Computed values

## CuPt3 (110) surface (space group P4/mmm), 3.9 Å film
DFT-HSE06 results
calculated band gap E_g: 0.00 eV

## I4PbTl2 (space group C2/m)
HSEsol results
calculated band gap E_g: 2.62 eV

## Ag2BaCaF2STe (space group Imm2)
mBJ results
calculated band gap E_g: 2.37 eV

## CoIr (001) surface (space group I41/amd), 7.4 Å film
rVV10 results
calculated band gap E_g: 0.00 eV

## ordered Bi2Se0.5Te2.5 (space group P2/m)
B3LYP results
calculated band gap E_g: 1.11 eV

## ordered CaPbTe1.5S0.5 (space group I4/mmm)
DFT-HSE06 results
calculated band gap E_g: 1.39 eV

## Cs2KMoBrCl5 (space group I4mm)
DFT-HSE06 results
calculated band gap E_g: 3.58 eV

## Ca5LaN4 (100) surface (space group C2/m), 22.7 Å film
HSEsol results
calculated band gap E_g: 0.00 eV

## Al2As2GaSb (010) surface (space group Imm2), 12.4 Å film
DFT-HSE06 results
calculated band gap E_g: 1.21 eV

## MnCoGe (space group Pnma), (010) surface, 5.6 Å film
DFT-PBEsol results
calculated band gap E_g: 0.00 eV

## I4Pd2SeTe (space group Pm)
PBEsol+DMFT results
calculated band gap E_g: 0.00 eV

## C3NH5Br (space group P-1), sheet, 2 layers
HSE06+D3 results
calculated band gap E_g: 4.95 eV

## Mg2S2SeZn (space group Cmc21)
DFT-HSE06 results
calculated band gap E_g: 3.78 eV

## CaNa3S4Y (space group P-43m)
B3LYP results
calculated band gap E_g: 4.47 eV

## SiTaZr, (001)-oriented film, about 7 Å thick (on the ordered crystal's own axes), with Hf for the outermost Zr
DFT-HSE06 results
calculated band gap E_g: 0.00 eV

## L10 CoNi (110) surface, 8.6 Å film
r2SCAN+SOC results
calculated band gap E_g: 0.00 eV

## Bi6Se4S2Te3 (space group P-1)
HSE06+D3 results
calculated band gap E_g: 1.54 eV

## ordered IrAsTe0.25Se0.75 (space group R3)
HLE16 results
calculated band gap E_g: 0.73 eV

## Ag2SnZr (space group Fm-3m)
optB88-vdW results
calculated band gap E_g: 0.00 eV

## AgMgRbTe2 (100) surface (space group I-4m2), 13.4 Å film
DFT-r2SCAN results
remark: doubtful: the cells may differ in a second way, such as a distortion that only some of them made, so their differences needn't come from the stated change
calculated band gap E_g: 1.98 eV

## RbNaSe (space group P4/nmm), (100) surface, 7.2 Å film
DFT-HSE06 results
calculated band gap E_g: 2.29 eV

## CsRb3Cd2Sn2Te8 (space group P222)
DFT-HSE06 results
calculated band gap E_g: 1.70 eV

## KGa (space group Pnma), (001) surface, 12.7 Å film
DFT-HSE06 results
calculated band gap E_g: 0.00 eV

## InSb2Se (space group R3m)
DFT-r2SCAN results
calculated band gap E_g: 0.00 eV